C2* decomposition to 2 C* over cobalt (0001)
functional: RPBE//rev-vdW-DF2
barrier height from the adsorbed reactant to the transition state: 1.64 eV

fluorine-passivated Si(100)-2×1 surface with one fluorine atom on each dimer atom, etch step (*Si)2(*SiF)SiF + ClF(g) → (*Si)(*SiF)SiF2 + *SiCl (ClF breaking the Si-Si back bond), in-plane cell area of 1.18 nm²
functional: r2SCAN+rVV10
transition-state shift in the cell's outward dipole moment, referenced to the surface before the step: -0.05 e Å
Hirshfeld charge on the reacting F atom at the transition state: -0.10 e
Hirshfeld charge on the reacting Cl atom at the transition state: 0.04 e
dipole change Δμ per cell along the outward surface normal (adsorbed-product state minus starting surface): -0.04 e Å

low quartz (silicon(IV) oxide), chromium substituting for silicon, most stable configuration of each charge state
functional: r2SCAN meta-GGA
remark: not checked against measurements
acceptor level (0/−) above E$_v$: 4.19 eV
dε(0/-1)/dP, referenced to the VBM: 59 meV/GPa
d(E$_C$ − E$_T$)/dp, 0/-1 level: 34 meV/GPa

subsurface F_i in Rh(111), fluorine overlayer of 10.6 atoms/nm² (6 per cell), most loosely bound atom at its most stable interstitial site 2.15–4.3 Å deep, others left adsorbed
functional: BEEF-vdW on rescaled rev-vdW-DF2 geometries
remark: the same calculation in rev-vdW-DF2 missed its lab check on pure metals; metastable, as a structure with a displaced host atom lies lower
E$_{rel}$ with respect to F_ads: 4.27 eV